Relaxed structures from a DFT study of these cases:
- an O vacancy with added F near the interface of amorphous ZrO2 on amorphous Al2O3
- an O vacancy near the interface of amorphous ZrO2 on amorphous Al2O3

They can include metastable forms and reference structures, such as a clean host or a free molecule. Learned potentials proposed many of the starting structures, and made any amorphous part.

A periodic cell (Al52FO158Zr40, net moment 1 μB), relaxed in HSE06:
251
Lattice="11 0 0 0 11 0 0 0 23.5601" pbc="T T T"
Zr 0.053 6.564 0.145
Al 3.278 7.107 0.14
O 0.739 4.52 0.167
O 7.221 7.369 0.332
Zr 4.672 2.224 0.438
Zr 1.142 9.466 0.4
O 9.642 3.083 0.516
O 2.333 0.142 0.593
O 3.743 5.388 0.571
Zr 8.17 1.767 0.764
O 10.16 8.296 1.048
Zr 8.127 8.969 1.035
Zr 4.533 9.95 1.09
O 1.696 7.536 1.267
O 8.634 10.955 1.415
O 4.411 7.717 1.468
O 7.42 5.088 1.56
O 0.9 1.956 1.688
O 6.362 9.793 1.768
Zr 5.321 5.73 1.936
O 4.344 1.051 2.009
O 5.018 3.636 2.005
O 10.242 5.87 2.103
Zr 0.036 3.828 2.167
O 0.791 9.808 2.389
O 6.963 1.6 2.512
O 3.351 9.834 2.716
Zr 2.115 0.58 2.772
Zr 10.65 8.061 3.069
O 8.533 8.946 3.104
O 1.602 4.321 3.154
Zr 2.995 7.903 3.279
Zr 8.299 5.363 3.361
O 3.933 6.101 3.416
O 6.659 6.712 3.375
Zr 7.442 10.803 3.442
O 9.498 3.623 3.546
Zr 5.213 2.343 3.595
O 1.256 7.108 3.925
O 3.332 1.547 4.146
O 9.103 0.748 4.165
O 6.969 3.942 4.185
O 9.396 6.951 4.383
O 1.006 0.73 4.468
O 6.077 9.585 4.462
O 4.448 3.87 4.71
Zr 2.707 4.948 4.668
Zr 7.473 7.966 4.856
O 6.546 1.414 5.035
Zr 8.376 2.515 4.985
O 10.887 8.965 4.975
O 3.494 8.381 5.159
Zr 10.406 10.844 5.513
O 8.474 9.703 5.635
O 1.852 3.376 5.709
O 7.515 6.01 5.712
Zr 2.344 1.388 5.981
Zr 5.869 4.733 5.986
Zr 10.926 7.151 6.067
O 1.621 5.92 6.165
Zr 4.805 9.463 6.161
O 10.013 1.942 6.273
O 10.233 5.177 6.303
O 4.154 0.429 6.368
O 4.164 5.861 6.471
O 6.527 8.351 6.648
O 7.737 3.502 6.654
O 1.277 10.868 6.775
O 4.913 3.252 7.208
Zr 0.755 4.127 7.247
O 1.126 8.099 7.439
Zr 8.518 5.271 7.509
Zr 5.734 1.42 7.562
O 9.415 7.311 7.635
Zr 7.82 9.742 7.565
O 9.916 10.48 7.578
O 7.771 0.843 7.679
Zr 2.894 6.907 7.67
O 1.56 2.31 7.964
O 6.449 5.289 7.966
O 3.785 8.734 7.963
O 5.829 10.357 7.959
Zr 9.573 1.626 8.259
O 10.021 3.744 8.427
Zr 0.728 9.88 8.448
O 1.568 5.457 8.544
O 4.042 1.047 9.014
Zr 5.118 4.251 9.029
O 6.181 2.453 9.271
O 4.101 6.067 9.449
O 10.985 0.732 9.543
O 8.594 5.601 9.537
O 8.352 9.269 9.469
Zr 4.304 10.045 9.557
Zr 2.218 1.785 9.845
O 3.239 3.626 9.773
O 2.184 10.457 9.778
Zr 9.443 7.456 9.907
O 0.052 8.703 10.016
O 8.957 2.195 10.115
O 5.744 8.525 10.185
O 2.291 7.401 10.309
Zr 2.173 5.321 10.478
Zr 9.577 4.088 10.625
O 0.849 3.741 10.672
O 5.788 10.972 10.737
Zr 5.483 1.911 11.123
O 5.546 4.062 11.078
O 10.578 6.077 11.103
Zr 4.441 7.309 11.107
Zr 7.263 9.639 11.18
O 3.63 9.151 11.432
Zr 10.141 0.894 11.477
O 3.6 1.615 11.569
O 8.422 7.87 11.582
Zr 1.526 8.964 11.556
O 1.215 1.457 11.814
O 8.18 0.359 11.911
O 8.191 4.482 12.122
O 3.22 5.917 12.209
O 6.132 6.582 12.19
O 10.135 2.792 12.253
Al 6.474 4.851 12.275
O 10.887 10.097 12.26
Al 0.836 3.214 12.401
O 6.354 2.071 12.937
Al 10.728 6.322 12.866
Al 2.619 1.238 13.045
O 1.097 7.498 12.981
Al 7.515 7.361 13.101
O 6.923 9.107 13.137
O 0.625 4.835 13.24
O 2.043 10.423 13.402
Al 8.031 1.347 13.5
O 2.121 2.937 13.619
O 9.055 6.337 13.679
O 9.768 0.754 13.793
Al 2.718 6.636 13.794
O 4.101 0.649 13.981
O 6.559 4.647 14.032
Al 0.224 10.617 14.019
Al 8.343 4.565 14.117
O 3.579 8.194 14.07
O 8.614 2.834 14.414
Al 3.507 9.971 14.446
Al 5.534 1.515 14.451
O 6.971 0.465 14.699
O 4.312 5.906 14.681
Al 1.471 4.194 14.825
Al 6.815 9.699 14.805
O 6.741 7.305 14.88
O 0.807 1.12 15.021
Al 10.176 2.089 15.063
O 1.834 5.998 15.232
Al 4.895 7.556 15.18
Al 5.322 4.643 15.292
O 5.164 9.498 15.43
O 10.782 9.635 15.445
O 5.177 2.871 15.52
O 10.849 3.768 15.53
O 8.187 9.146 15.754
O 8.4 5.167 15.949
Al 8.183 7.281 16.04
O 2.887 10.411 16.051
O 2.632 3.885 16.176
O 9.96 7.009 16.332
Al 1.743 0.694 16.434
O 9.481 1.162 16.416
Al 10.225 5.148 16.616
Al 9.231 10.345 16.565
Al 10.976 8.4 16.722
O 4.33 7.44 16.865
O 5.798 4.95 17.041
Al 2.228 6.287 16.998
Al 4.341 10.266 17.174
O 5.147 0.775 17.261
O 2.432 2.003 17.288
Al 5.341 2.444 17.273
O 1.599 7.955 17.37
O 7.123 2.845 17.493
Al 7.572 4.631 17.462
O 0.71 5.485 17.554
F 0.618 0.18 17.652
Al 8.363 1.625 17.672
O 7.371 7.183 17.651
O 7.91 10.944 17.789
O 10.044 9.427 17.867
Al 2.481 3.636 17.952
Al 5.646 7.655 17.999
O 9.573 4.357 18.103
O 5.539 9.381 18.247
O 3.166 5.384 18.256
O 2.991 10.209 18.535
O 4.338 3.259 18.568
Al 4.901 5.049 18.646
Al 2.179 8.681 18.878
Al 6.946 10.149 18.979
O 9.043 2.042 19.218
O 1.164 3.582 19.183
O 7.592 5.096 19.196
Al 10.748 10.444 19.231
Al 0.086 5.087 19.252
O 5.381 6.629 19.381
Al 8.027 6.915 19.434
O 9.773 6.781 19.647
Al 8.785 3.804 19.724
O 7.673 8.761 19.762
O 0.694 9.029 19.77
Al 2.672 0.307 19.88
O 0.912 0.606 20.009
O 1.12 6.248 20.189
O 3.062 7.945 20.197
O 6.695 0.374 20.301
O 2.823 1.983 20.327
Al 1.056 2.344 20.422
O 5.357 4.441 20.441
O 9.482 10.811 20.441
Al 4.018 3.219 20.535
Al 0.025 7.592 20.562
Al 8.263 1.266 20.657
O 10.21 4.188 20.738
O 7.796 3.011 20.999
Al 2.699 6.288 20.987
O 3.768 10.556 21.015
Al 5.747 6.063 21.179
O 7.341 6.863 21.196
O 2.986 4.492 21.337
Al 5.353 0.222 21.534
Al 7.313 8.593 21.496
Al 4.03 8.77 21.483
O 5.057 2.207 21.606
Al 6.379 3.445 21.846
O 5.729 9.303 21.755
O 4.343 6.923 21.939
O 0.519 2.457 22.125
Al 9.616 10.646 22.192
O 0.099 8.066 22.28
O 8.539 1.02 22.429
Al 10.35 3.855 22.558
O 6.369 5.051 22.602
O 8.5 9.333 22.56
O 1.974 6.331 22.658
O 9.436 5.497 22.949
O 0.106 10.955 23.047
Al 2.502 4.526 23.111
O 3.16 8.889 23.118
O 5.187 0.333 23.293
O 2.801 2.759 23.448
Al 1.288 1.537 23.521
O 6.603 2.685 23.491
Al 7.745 5.76 23.46

A periodic cell (Al52O158Zr40), relaxed in r2SCAN:
250
Lattice="11 0 0 0 11 0 0 0 23.5601" pbc="T T T"
O 0.706 4.489 0.125
Al 3.295 7.113 0.05
Zr 0.036 6.543 0.153
Zr 4.618 2.238 0.422
Zr 1.125 9.448 0.375
O 9.612 3.076 0.503
O 3.732 5.389 0.542
O 7.082 7.254 0.48
O 2.319 0.134 0.565
Zr 8.128 1.776 0.812
Zr 4.487 9.963 1.023
O 10.101 8.27 1.058
Zr 8.044 8.899 1.082
O 1.671 7.537 1.259
O 4.383 7.753 1.394
O 8.599 10.928 1.422
O 7.446 4.989 1.567
O 0.853 1.924 1.657
O 6.313 9.807 1.759
Zr 5.356 5.774 1.862
O 4.343 1.063 1.989
O 5.009 3.659 1.991
O 10.235 5.847 2.108
Zr 0.007 3.792 2.154
O 0.78 9.792 2.39
O 6.962 1.616 2.579
O 3.347 9.856 2.691
Zr 2.094 0.582 2.759
O 1.623 4.304 3.071
Zr 10.665 8.032 3.059
O 8.506 8.942 3.128
Zr 2.992 7.918 3.236
Zr 8.292 5.342 3.379
O 3.956 6.133 3.371
O 6.665 6.711 3.355
Zr 7.423 10.787 3.448
Zr 5.188 2.386 3.592
O 9.491 3.591 3.561
O 1.28 7.035 3.902
O 3.315 1.572 4.123
O 9.072 0.733 4.21
O 6.946 3.934 4.211
O 9.401 6.95 4.39
O 0.982 0.755 4.453
O 6.063 9.586 4.467
Zr 2.65 5.011 4.607
O 4.397 3.913 4.696
Zr 7.462 7.953 4.876
Zr 8.358 2.51 5.026
O 10.927 8.96 4.959
O 6.488 1.448 5.137
O 3.452 8.415 5.138
Zr 10.422 10.833 5.518
O 1.811 3.415 5.653
O 7.514 5.995 5.707
O 8.497 9.652 5.657
Zr 2.342 1.43 5.972
Zr 5.813 4.774 5.981
Zr 10.892 7.157 6.083
O 1.593 5.937 6.179
Zr 4.774 9.477 6.157
O 4.148 0.453 6.348
O 10.05 1.987 6.28
O 10.188 5.177 6.295
O 4.151 5.933 6.453
O 7.702 3.47 6.716
O 6.499 8.341 6.667
O 1.307 10.876 6.759
O 4.859 3.287 7.2
Zr 0.74 4.143 7.229
Zr 5.775 1.464 7.465
Zr 8.485 5.258 7.54
O 1.105 8.115 7.454
O 7.803 0.839 7.634
O 9.382 7.33 7.65
Zr 7.82 9.727 7.579
O 9.941 10.487 7.583
Zr 2.876 6.93 7.698
O 1.587 2.339 7.938
O 6.42 5.333 7.966
O 3.76 8.778 7.969
O 5.837 10.397 7.95
Zr 9.574 1.644 8.257
O 10.01 3.766 8.445
Zr 0.763 9.906 8.45
O 1.534 5.481 8.561
O 4.046 1.084 8.994
Zr 5.099 4.267 9.036
O 6.21 2.481 9.236
O 4.099 6.104 9.446
O 0.019 0.778 9.539
O 8.401 9.316 9.489
O 8.574 5.61 9.573
Zr 4.328 10.09 9.55
Zr 2.238 1.822 9.833
O 3.216 3.68 9.789
O 2.205 10.488 9.807
Zr 9.473 7.468 9.903
O 0.066 8.741 10.024
O 8.94 2.198 10.13
O 5.788 8.536 10.18
O 2.3 7.449 10.299
Zr 2.122 5.363 10.512
Zr 9.579 4.092 10.64
O 0.83 3.728 10.67
O 5.833 10.992 10.737
Zr 5.564 1.937 11.113
O 5.56 4.09 11.084
O 10.637 6.09 11.091
Zr 4.467 7.329 11.116
Zr 7.301 9.655 11.191
O 3.677 9.193 11.446
Zr 10.174 0.905 11.471
O 3.662 1.664 11.553
O 8.457 7.866 11.585
Zr 1.554 9.005 11.55
O 1.256 1.481 11.829
O 8.223 0.38 11.96
O 8.194 4.486 12.162
O 3.238 5.931 12.219
O 6.158 6.604 12.225
O 10.143 2.791 12.285
Al 6.473 4.868 12.306
O 10.904 10.121 12.273
Al 0.854 3.222 12.417
Al 10.764 6.337 12.871
Al 2.688 1.276 13.011
O 6.413 2.1 12.954
O 1.121 7.53 12.967
Al 7.566 7.373 13.114
O 0.665 4.843 13.206
O 7.006 9.131 13.16
O 2.091 10.468 13.369
Al 8.095 1.382 13.526
O 2.145 2.938 13.662
O 9.095 6.343 13.683
Al 2.72 6.658 13.803
O 9.848 0.791 13.86
O 4.155 0.676 13.959
O 3.655 8.188 14.004
Al 0.292 10.643 14.016
O 6.549 4.644 14.065
Al 8.348 4.575 14.139
Al 3.594 9.964 14.34
Al 5.589 1.534 14.457
O 8.634 2.849 14.475
O 7.039 0.5 14.735
O 4.296 5.907 14.749
Al 6.895 9.73 14.82
Al 1.507 4.229 14.864
O 6.791 7.32 14.885
O 0.887 1.136 15.139
Al 10.227 2.131 15.111
O 1.754 6.057 15.183
Al 4.949 7.562 15.163
Al 5.317 4.636 15.339
O 5.227 9.522 15.361
O 10.844 9.613 15.381
O 10.848 3.813 15.507
O 5.163 2.855 15.56
O 8.245 9.178 15.809
O 2.934 10.326 15.941
O 8.377 5.2 15.953
Al 8.203 7.296 16.069
O 2.493 4.011 16.344
Al 2.012 0.71 16.361
O 9.964 7.051 16.355
O 9.62 1.202 16.499
Al 9.335 10.392 16.548
Al 10.167 5.144 16.619
Al 0.099 8.376 16.644
O 4.446 7.59 16.852
Al 2.155 5.982 16.983
O 5.808 4.942 17.079
Al 4.38 10.079 17.103
O 5.059 0.696 17.21
Al 5.38 2.351 17.297
O 1.632 7.792 17.335
O 7.132 2.781 17.536
Al 7.586 4.594 17.492
O 0.573 5.479 17.614
Al 8.465 1.645 17.735
O 7.417 7.187 17.684
O 2.388 1.577 17.772
O 10.4 9.674 17.786
O 8.022 10.943 17.817
Al 2.49 3.405 17.982
O 9.445 4.239 18.037
Al 5.707 7.666 18.027
O 5.607 9.394 18.273
O 3.142 5.368 18.399
O 2.93 10.046 18.36
O 4.327 3.18 18.549
Al 4.875 5.036 18.666
Al 2.136 8.566 18.832
Al 6.997 10.169 18.978
O 1.105 3.523 19.145
O 7.576 5.081 19.242
O 9.091 2.01 19.315
Al 0.092 5.047 19.286
Al 2.688 0.456 19.425
O 5.417 6.628 19.389
Al 10.7 10.327 19.412
Al 8.008 6.888 19.472
O 0.862 0.597 19.691
Al 8.758 3.786 19.748
O 9.745 6.751 19.662
O 7.725 8.772 19.766
O 0.681 8.931 19.821
O 3.053 7.889 20.149
O 1.087 6.196 20.231
O 6.702 0.393 20.283
O 2.739 1.975 20.375
Al 0.973 2.266 20.369
O 5.311 4.431 20.433
Al 3.951 3.204 20.549
Al 10.994 7.522 20.609
O 9.459 10.755 20.566
Al 8.252 1.256 20.724
O 10.187 4.198 20.727
O 3.747 10.606 20.732
Al 2.699 6.254 20.945
O 7.788 3.007 21.04
Al 5.721 6.062 21.184
O 7.308 6.886 21.24
O 2.957 4.478 21.35
Al 5.263 0.259 21.434
Al 3.959 8.84 21.364
Al 7.249 8.624 21.466
O 5.032 2.202 21.564
O 5.661 9.328 21.692
Al 6.341 3.434 21.84
O 4.322 6.926 21.927
O 0.433 2.385 22.074
O 0.039 8.063 22.305
Al 9.523 10.601 22.321
O 8.467 0.991 22.486
Al 10.319 3.834 22.539
O 6.334 5.033 22.606
O 1.952 6.334 22.64
O 8.397 9.279 22.62
O 9.402 5.488 22.936
O 3.105 8.909 23.023
Al 2.47 4.531 23.106
O 0.056 10.944 23.071
O 5.087 0.338 23.21
O 2.737 2.753 23.43
Al 1.251 1.513 23.485
O 6.563 2.665 23.488
Al 7.723 5.712 23.476
